{"compound": "clean (100) surface of TiN", "system": "reaction [C5H7O2]* + Mo(cht)(CO)3 → [C5H7O2]Mo(cht)(CO)2* + CO (Mo(cht)(CO)3 = tricarbonyl(cycloheptatriene)molybdenum) at a full inhibitor layer of acetylacetone (enol) (bound by Hacac → C5H7O2* + ½ H2; 3.4 per nm²), less one molecule per cell,, surface cell area 1.78 nm², p = 10 Pa", "method": "transition-state theory on r2SCAN+rVV10", "remark": "not checked against measurements; a spectator ligand has slipped on or left its metal; with estimated vibrations", "log10 of the net rate per site in s⁻¹, ignoring competing reactions (150 °C)": -16.0, "log10 of the net rate per site in s⁻¹, ignoring competing reactions (250 °C)": -13.5, "log10 of the net rate per site in s⁻¹, ignoring competing reactions (350 °C)": -11.8}
{"compound": "amorphous HfO2 with 6.7 F per nm²", "system": "reaction [C6H7N]* + HfCl4 → [C6H7N]·HfCl4 at a full inhibitor layer of aniline (bound by aniline → aniline*; 3.3 per nm²), 1.19 nm² cell, gas at 10 Pa", "method": "transition-state theory on rev-vdW-DF2//r2SCAN+rVV10", "remark": "not checked against measurements; an unconfirmed saddle; one patch of a glass that a learned potential made; the slab has a lower form; with estimated vibrations", "log10 of the net rate per site in s⁻¹, ignoring competing reactions (150 °C)": -3.4, "log10 of the net rate per site in s⁻¹, ignoring competing reactions (250 °C)": -2.6, "log10 of the net rate per site in s⁻¹, ignoring competing reactions (350 °C)": -2.3}